At the r²SCAN level, triclinic NpK<sub>4</sub>O<sub>5</sub> in #2 shows a net magnetic moment μ of 0.00 μ_B/atom.
According to r²SCAN+U, monoclinic EuGe<sub>2</sub>VO<sub>7</sub> in #5 has a net magnetic moment μ of 0.73 μ_B/atom.